CuCoB2O5 (P21/c) | r2SCAN+U | highest magnetic moment on any atom 2.57 Bohr magnetons | spontaneous magnetization 0.00 T | energy of the lowest non-ferromagnetic order relative to the ferromagnetic state -13 meV per magnetic atom
YScF6 (P21/m, no. 11) | r2SCAN meta-GGA | mass density 4.49 g/cm^3 | E_compound − E_competing phases 22 meV atom⁻¹ | atomization energy per atom 6.03 eV atom⁻¹
CrTh2N4 (I4/mmm, no. 139) | GGA-PBEsol | ΔHf -1.45 eV atom⁻¹
Al2ZrO5 (Cmcm) | r2SCAN meta-GGA | mass density 4.19 g/cm^3 | E_compound − E_competing phases 108 meV atom⁻¹ | atomization energy per atom 6.75 eV atom⁻¹